{"formula": "BaAu2HfS4", "sg": "I222", "xc": "PET-OMAD-S (machine-learned potential)", "volume [Å³/atom]": 24.6}
{"formula": "Ti₃VMoC₅", "sg": "Cm, monoclinic", "xc": "MS0", "remark": "doubtful: it includes the strain energy of another functional's geometry", "energy of formation [eV/atom]": -0.60}
{"formula": "ScMnGe", "sg": "Pnma, orthorhombic", "xc": "AM05", "remark": "not the ground state", "volume [Å³/atom]": 15.8}
{"formula": "Hf₂TaS₂Se₄", "sg": "P3m1, trigonal", "case": "+1.6% uniaxial strain along [0001]", "xc": "r2SCAN+rVV10", "density of states within about 0.2 eV of the Fermi level [states/eV per atom]": 0.286, "energy relative to the unstrained cell [meV/atom]": 0.548, "uniaxial stress, positive in tension [GPa]": 0.553}
{"formula": "Ba2PbUO6", "sg": "Fm-3m", "xc": "M08-HX", "calculated band gap [eV]": 5.56}
{"formula": "YSc₂In₂N₅", "sg": "C2/m, monoclinic", "xc": "r2SCAN meta-GGA", "volume [Å³/atom]": 12.6}
{"formula": "Ge₂Bi₂S₅", "sg": "P-3m1, trigonal", "case": "P-3m1 order with 29% unlike pairs", "xc": "rev-vdW-DF2", "volume [Å³/atom]": 23.4}
{"formula": "Mg₆TiSe₈", "sg": "Fm-3m, cubic", "xc": "HSE06 hybrid DFT", "onset of strong absorption (10 per μm) [eV]": 2.129, "reflectance at 589 nm [%]": 28.22, "refractive index at 589 nm": 3.212, "extinction coefficient at 589 nm": 0.398, "refractive index at 193 nm": 2.985, "extinction coefficient at 193 nm": 1.899}
{"formula": "BaLaPd2As2", "sg": "P-3m1", "xc": "GGA-PBEsol", "density of states within about 0.2 eV of the Fermi level [states/eV per atom]": 0.288}
{"formula": "Ti₁₀B₅CSi₄", "sg": "Pm, monoclinic", "case": "-0.5% uniaxial strain along [100]", "xc": "r2SCAN+D3(BJ)", "volume [Å³/atom]": 13.0}
{"formula": "IrCo₄", "sg": "C2/m, monoclinic", "xc": "r2SCAN meta-GGA", "net moment [μB/atom]": 1.63}
{"formula": "Pt₄B", "sg": "R-3m, rhombohedral", "xc": "GGA-PBEsol", "energy of formation [eV/atom]": -0.13}
{"formula": "MgMn₂NbO₆", "sg": "P1, triclinic", "xc": "vdW-DF-cx", "net moment [μB/atom]": 0.10}
{"formula": "SnZrS2Se2", "sg": "C2/m", "xc": "optB88-vdW", "density of states within about 0.2 eV of the Fermi level [states/eV per atom]": 0.235}
{"formula": "ordered In₀.₅Ga₀.₅VO₄", "sg": "P-1, triclinic", "xc": "HSE06 hybrid DFT", "calculated smallest direct gap [eV]": 3.341}
{"formula": "Fe₃Zn", "sg": "Immm, orthorhombic", "xc": "PBEsol+SOC", "net moment [μB/atom]": 1.65}